orthorhombic Hf5TiPdSb [Pmm2] | LAK (remark: doubtful: it includes the strain energy of another functional's geometry) | formation energy: -0.18 eV/atom
rhombohedral FeRu2B3 [R32] | r2SCAN | formation energy: -0.18 eV/atom
monoclinic ZrSnPtSe4S2 [Cm] | LDA (remark: doubtful: it includes the strain energy of another functional's geometry) | formation energy: -0.73 eV/atom
Fe3Co6Ni2Pd4 [Cm] | r2SCAN (remark: doubtful: it includes the strain energy of another functional's geometry) | formation energy: 0.07 eV/atom
tetragonal La3Zn2 [I4/mmm] | PET-MAD-S 1.6 (machine-learned potential) | formation energy: -0.25 eV/atom
triclinic AgAuAl2 [P-1] | PBEsol | formation energy: -0.26 eV/atom
rhombohedral RuIr3S8 [R-3] | PBEsol | formation energy: -0.51 eV/atom
orthorhombic Cs4Cu2SbBi [Amm2] | LDA (remark: doubtful: it includes the strain energy of another functional's geometry) | formation energy: -0.27 eV/atom
rhombohedral Sc4In3AlN8 [R3m] | PBEsol | formation energy: -1.08 eV/atom
tetragonal NbCo2Al3 [P4/mmm] | MS-PBEl (remark: doubtful: it includes the strain energy of another functional's geometry) | formation energy: -0.53 eV/atom
tetragonal Hf3Mn2Pd [P4/mmm] | PBEsol | formation energy: -0.37 eV/atom
CrSeBr [Pmmn], sheet, 1 layer | r2SCAN+rVV10 | formation energy: -1.00 eV/atom
tetragonal IrRh3 [I4/mmm] | PBEsol | formation energy: -0.02 eV/atom
Co3Ni2 [R-3m] | PBEsol | formation energy: 0.00 eV/atom
hexagonal Ta3S4 [P63/m] | N12 (remark: doubtful: it includes the strain energy of another functional's geometry) | formation energy: -0.97 eV/atom
Li2CaMgBr6 [R3] | HSE06 | formation energy: -1.85 eV/atom
tetragonal LaZrPd2 [P4/mmm] | AM05 (remark: doubtful: it includes the strain energy of another functional's geometry) | formation energy: -0.62 eV/atom
MgIn2Se2Te2 [C2] | mBEEF (remark: doubtful: it includes the strain energy of another functional's geometry) | formation energy: -0.71 eV/atom
Sb4Se3Te3 [Cm] | LDA (remark: doubtful: it includes the strain energy of another functional's geometry) | formation energy: -0.18 eV/atom
trigonal Cu4Al [P-3m1] | vdW-DF3-opt1 (remark: doubtful: it includes the strain energy of another functional's geometry) | formation energy: -0.02 eV/atom
rhombohedral BaBiO3 [R-3] | vdW-DF2 (remark: doubtful: it includes the strain energy of another functional's geometry) | formation energy: -2.05 eV/atom
orthorhombic La4PtPd3 [Pmm2] | optB88-vdW (remark: doubtful: it includes the strain energy of another functional's geometry) | formation energy: -0.98 eV/atom
AuN2Te [P-1] | HSE06+D3(BJ) | formation energy: 0.07 eV/atom
orthorhombic FeCoNi4 [Pmm2] | PBEsol | formation energy: -0.03 eV/atom